Within r2SCAN meta-GGA, a niobium-on-tantalum substitution in tantalum trialuminide [Cmmm] (site fraction 1/9) is found to have a substitutional energy of -0.28 eV.
Within DFT (PBEsol), a zinc-on-nickel substitution (site 2 of 2) in CoNi3Si8 [Pmmm] (site fraction 1/6) (remark: doubtful: it includes the strain energy of another functional's geometry) is found to have a substitutional energy of 3.28 eV.
An antimony-on-zinc substitution in Mg2CdZnS4 [I-42m] (+1.2% biaxial strain in the (001) plane, 1/4 doping) was studied in SevenNet-0 (machine-learned potential), where its substitutional energy equals 2.00 eV.
Within r2SCAN meta-GGA, In substituting for Mg in Mg2Ag [I4/mmm] (1 in 18) (remark: doubtful) is found to have a substitutional energy of 0.08 eV.
Within DFT (PBEsol), a copper-on-magnesium substitution (site 2 of 2) in ordered Cd0.25Mg0.75O [P-4m2] (site fraction 1/12) is found to have a substitutional energy of 4.87 eV.
Within PET-OMat-S (machine-learned potential), a zirconium-on-hafnium substitution (site 5 of 5) in Hf7TiC4N4 [Pmm2] (site fraction 1/14) is found to have a substitutional energy of 0.13 eV.
Within PET-OMat-S (machine-learned potential), a chromium-on-platinum substitution in TaPtSe4 [P-3m1] (site fraction 1/4) (remark: doubtful: it includes the strain energy of another functional's geometry) is found to have a substitutional energy of -0.01 eV.
Hg substituting for Zn (next to 4 S) in Zn5S4Se [I-4] (1 in 15) was studied in PET-OMat-S (machine-learned potential), where its substitutional energy equals 1.47 eV.
Bi substituting for Ru in ZrRuO4 [Cmmm] (1 in 4) was studied in DFT-LDA (remark: doubtful: it includes the strain energy of another functional's geometry), where its substitutional energy equals -0.23 eV.
Within r2SCAN+D3(BJ), a tellurium-on-selenium substitution (site 4 of 4) in ordered In0.75Ga0.25Se [P3m1] (site fraction 1/16) (remark: doubtful: it includes the strain energy of another functional's geometry) is found to have a substitutional energy of 0.61 eV.
Within DFT (PBE), a selenium-on-chlorine substitution (next to 3 Ca and 3 Sr) in BaSrCa2N2Cl2 [R3m] (site fraction 1/8) is found to have a substitutional energy of 1.83 eV.
A tellurium-on-antimony substitution in CuPt-ordered InAs0.5Sb0.5 (site fraction 1/7) was studied in r2SCAN meta-GGA, where its substitutional energy equals -0.03 eV.
A substitutional platinum dopant in cobalt [Fm-3m] (site fraction 1/27) was studied in DFT (PBE), where its substitutional energy equals -0.14 eV.
Within PBE+D3, a carbon-on-nitrogen substitution (site 2 of 4) in α-silicon nitride (site fraction 1/16) (remark: doubtful: it includes the strain energy of another functional's geometry) is found to have a substitutional energy of 3.27 eV.
Within PET-OMat-S+D3(BJ) (machine-learned potential), an aluminum-on-germanium substitution (site 3 of 5) in ordered Si0.5Ge2.5N4 [Pm] (site fraction 1/10) is found to have a substitutional energy of -1.45 eV.
Within WC, a phosphorus-on-silicon substitution in ordered Ge0.8Si0.2 [R-3m] (site fraction 1/14) (remark: doubtful: it includes the strain energy of another functional's geometry) is found to have a substitutional energy of 0.39 eV.
A zinc-on-nickel substitution (site 2 of 2) in CoNi4Si10 [Immm] (site fraction 1/8) was studied in DFT (PBE), where its substitutional energy equals 3.05 eV.
Within DFT (PBEsol), a gallium-on-magnesium substitution (site 1 of 2) in Mg2SnSiN4 [I-4] (site fraction 1/8) is found to have a substitutional energy of 2.03 eV.
Within DFT (PBE), a lead-on-indium substitution in ordered In0.5Al0.5Sb [R3m] (site fraction 1/7) (remark: doubtful) is found to have a substitutional energy of 0.70 eV.
A fluorine-on-oxygen substitution (site 2 of 6) in MgZn5O6 [P3m1] (site fraction 1/18) was studied in DFT (PBE), where its substitutional energy equals -0.03 eV.
Within MACE-MPA-0 (machine-learned potential), a phosphorus-on-tellurium substitution (site 1 of 4) in TiPd2Te4Se2 [P3m1] (site fraction 1/16) (remark: doubtful: it includes the strain energy of another functional's geometry) is found to have a substitutional energy of 0.35 eV.
Within rSCAN, a germanium-on-gallium substitution in ordered Ga0.5In1.5O3 [R3] (site fraction 1/4) (remark: doubtful: it includes the strain energy of another functional's geometry) is found to have a substitutional energy of 1.68 eV.
A bismuth-on-niobium substitution in NbWS4 [P-6m2] (site fraction 1/4) was studied in r2SCAN+rVV10, where its substitutional energy equals 5.53 eV.
Within SevenNet-0 (machine-learned potential), a chlorine-on-oxygen substitution (site 2 of 4) in Ba2SrZr2SnO9 [Cmmm] (site fraction 1/18) is found to have a substitutional energy of 2.85 eV.
A silicon-on-gallium substitution (site 2 of 3) in Ga3Al3N5P [P3m1] (site fraction 1/9) was studied in DFT (PBE), where its substitutional energy equals 0.55 eV.
A niobium-on-titanium substitution in titanium monosilicide [Cmmm] (site fraction 1/16) was studied in PET-MAD-S 1.6 (machine-learned potential), where its substitutional energy equals 0.51 eV.
V substituting for Zr in ZrWSe2Te2 [P3m1] (1 in 4) was studied in DFT (PBE) (remark: doubtful: it includes the strain energy of another functional's geometry), where its substitutional energy equals 1.31 eV.
Within DFT (PBE), In substituting for Sn (site 2 of 2) in MgZnSn2O6 [R3] (1 in 8) is found to have a substitutional energy of 2.14 eV.
Within r2SCAN meta-GGA, Al substituting for Mg (3-fold site) in Mg2AsI [P3m1] (under -0.75% of biaxial strain in the (0001) plane (on the ordered crystal's own axes), 1 in 18) (remark: doubtful) is found to have a substitutional energy of 1.35 eV.
Within r2SCAN+D3(BJ)-ATM+SOC, a selenium-on-phosphorus substitution (site 2 of 2) in TiP-type hafnium phosphide (site fraction 1/16) (remark: doubtful: it includes the strain energy of another functional's geometry) is found to have a substitutional energy of 0.99 eV.
A substitutional tantalum dopant in bcc molybdenum (site fraction 1/32) was studied in PET-MAD-S 1.6 (machine-learned potential), where its substitutional energy equals -0.50 eV.
A bismuth-on-lead substitution in Au2Pb [Fd-3m] (site fraction 1/8) was studied in DFT (PBEsol) (remark: doubtful), where its substitutional energy equals -0.15 eV.